DFT results

DD-PBE0 on HSE06 geometries gives a vacancy–H defect pair (Va_{Al}–H_{i}) in θ-alumina (charge state 0, S = 1, Al site with 4 O neighbors at 1.77 Å on average, approximate C1 symmetry) a combined contribution of all aluminum atoms to the net spin magnetisation of -0.04 electrons, a combined contribution of all hydrogen atoms to the net spin magnetisation of 0.00 electrons and a combined contribution of all oxygen atoms to the net spin magnetisation of 2.04 electrons. r²SCAN on HSE06 geometries gives a Li–Ti defect pair (Li_{Al}–Ti_{Al}) in wurtzite aluminum nitride (#186) (-2 charge state, S = 1/2, symmetry close to Cs) a combined contribution of all aluminum atoms to the net spin magnetisation of 0.06 electrons, a combined contribution of all lithium atoms to the net spin magnetisation of 0.00 electrons, a combined contribution of all nitrogen atoms to the net spin magnetisation of 0.07 electrons and a combined contribution of all titanium atoms to the net spin magnetisation of 0.86 electrons.